Formula, Symmetry, Case, Method, Result
MgAu2O4, "I41/a, #88", -, AM05, m_e* 4.84 m0
KNa2TlBrCl3, Pm, -1.5% biaxial strain in the (001) plane, PBEsol, calculated energy gap 3.4 eV